DFT results

r²SCAN gives the Sn_Hf-V_O complex in m-hafnia a metastable (2+/+) charge transition level above the VBM of 2.48 eV and a metastable (+/0) charge transition level above the VBM of 2.00 eV.